We ran HLE17 on the (100) surface plane of orthorhombic Si₂GeSn in Ama2 (H-passivated thin film, t = 6.0 Å) and found that its ionization potential is 6.18 eV.
When a sheet of BiSbSe3 in Pmn21 (3 layers) is calculated with SG4 (remark: doubtful), the ionization potential is 4.85 eV.
We ran HISS+SOC on the (010) surface of InAlPSb in Cc (17.0 Å film) and found that its ionization potential is 5.50 eV.
When a two-dimensional structure of GaBNP is calculated with HISS, the ionization potential is 6.17 eV.
When a two-dimensional structure of monoclinic PbCdSn₂S₄ (lead cadmium tin sulfide) in Pm (2-layer-thick film) is calculated with rVV10 (remark: doubtful: this method may have relaxed the cell to another structure than the given one), the ionization potential is 3.69 eV.
When a sheet of In3SeF7 in P3m1 (2 layers) is calculated with r2SCAN+D3(BJ) (remark: doubtful), the ionization potential is 7.60 eV.
We ran optB86b-vdW on the (110) surface plane of orthorhombic AlInAsSb in Pmn2₁ (7.5 Å thick film) and found that its ionization potential is 5.10 eV.
We ran DFT-LDA on the (010) surface plane of orthorhombic InAlS₂ (indium aluminum sulfide) in Ima2 (18.0 Å thick film) and found that its ionization potential is 5.17 eV.
When the (100) surface plane of monoclinic IrAsTe in P2₁/c (12.4 Å thick film) is calculated with DFT (PBEsol), the ionization potential is 4.82 eV.
When the (100) surface of Cd3Zn2S5 in Imm2 (4.0 Å film) is calculated with r2SCAN+D3(BJ), the ionization potential is 6.21 eV.
We ran optPBE-vdW on the (110) surface of PdTl2F6 in Fm-3m (12.1 Å film) and found that its ionization potential is 7.46 eV.
We ran r2SCAN meta-GGA on the (001) surface of LuScO3 in Pnma (10.6 Å film) and found that its ionization potential is 5.95 eV.
We ran r2SCAN+rVV10 on the (001) surface plane of monoclinic SrOsO₃ (strontium osmium oxide) in C2/m (8.2 Å thick film) and found that its ionization potential is 4.22 eV.
We ran r2SCAN meta-GGA on the (11-20) surface of Ga3B2NP4 in R3m (5.2 Å film) and found that its ionization potential is 5.41 eV.
When the (110) surface plane of orthorhombic BaCuMnSe₃ (barium copper manganese selenide) in Cmcm (3.8 Å thick film) is calculated with optB88-vdW, the ionization potential is 4.66 eV.
When the (11-20) surface plane of rhombohedral LuSF in R-3m (5.8 Å thick film) is calculated with DFT (PBEsol), the ionization potential is 5.07 eV.
When an oxygen dopant on a fluorine site (site 2 of 6) in a sheet of ZnBi₂F₁₂ (zinc bismuth fluoride) (8.33% O doping) is calculated with r2SCAN+D3(BJ), the ionization potential is 10.21 eV.
We ran r2SCAN+rVV10 on the (010) surface plane of monoclinic Ba₆PtS₅ (barium platinum sulfide) in C2/m (13.4 Å thick film) and found that its ionization potential is 4.09 eV.
We ran HISS on the (010) surface of BeZn3SeTe3 in Cm (4.1 Å film) and found that its ionization potential is 6.59 eV.
We ran HSE06 hybrid DFT on the (010) surface plane of orthorhombic Rb₂LiAs (rubidium lithium arsenide) in Cmcm (16.4 Å thick film) and found that its ionization potential is 2.45 eV.
When the (100) surface of AgInS2 in Pna21 (10.5 Å film) is calculated with DFT (PBEsol), the ionization potential is 5.71 eV.
We ran TASK on the (010) surface plane of monoclinic KBr₂ (potassium bromide) in C2/m (4.9 Å thick film) and found that its ionization potential is 6.67 eV.
We ran HISS on the (010) surface plane of monoclinic K₂BaCd₂Te₄ (potassium barium cadmium telluride) in C2/m (9.2 Å thick film) and found that its ionization potential is 4.39 eV.
We ran vdW-DF3-opt2 on the (100) surface plane of monoclinic BiCaS₂Br in C2/m (13.2 Å thick film) and found that its ionization potential is 5.77 eV.